Computed values

Compound	Case	Theory	Remark	Result
gaseous Rh(NH3)	name: amminerhodium	ωB97M-V//ωB97X-D3(BJ)	more diffuse functions might bind the anion more; the ion is at best metastable	Rh 5s share of the extra electron's orbital in the relaxed anion 69 %; Rh 4d share of the extra electron's orbital in the relaxed anion 11 %; N 2s share of the extra electron's orbital in the relaxed anion 4 %; share of the extra electron's orbital in the relaxed anion that lies outside the free atoms' occupied shells 12 %; root-mean-square radius of the extra electron's orbital in the relaxed anion 3.1 Å
gaseous RhF	name: rhodium monofluoride	ωB97M-V//ωB97X-D3(BJ)	a ground state's spin is unsure	Rh 5s share of the extra electron's orbital in the relaxed anion 73 %; F 2p share of the extra electron's orbital in the relaxed anion 5 %; Rh 4d share of the extra electron's orbital in the relaxed anion 4 %; share of the extra electron's orbital in the relaxed anion that lies outside the free atoms' occupied shells 17 %; root-mean-square radius of the extra electron's orbital in the relaxed anion 2.3 Å
gaseous Rh(thd)	name: (2,2,6,6-tetramethyl-3,5-heptanedionato)rhodium	ωB97M-V//ωB97X-D3(BJ)	a ground state's spin is unsure; spin-contaminated	Rh 5s share of the extra electron's orbital in the relaxed anion 52 %; Rh 4d share of the extra electron's orbital in the relaxed anion 43 %; root-mean-square radius of the extra electron's orbital in the relaxed anion 2.1 Å
gaseous RhH(CO)	name: carbonylhydridorhodium	ωB97M-V//ωB97X-D3(BJ)	-	Rh 5s share of the extra electron's orbital in the relaxed anion 49 %; Rh 4d share of the extra electron's orbital in the relaxed anion 43 %; H 1s share of the extra electron's orbital in the relaxed anion 5 %; root-mean-square radius of the extra electron's orbital in the relaxed anion 1.7 Å
gaseous Rh(SiH3)	name: (silyl)rhodium	ωB97M-V//ωB97X-D3(BJ)	-	Rh 5s share of the extra electron's orbital in the relaxed anion 45 %; Rh 4d share of the extra electron's orbital in the relaxed anion 41 %; Si 3p share of the extra electron's orbital in the relaxed anion 13 %; root-mean-square radius of the extra electron's orbital in the relaxed anion 1.9 Å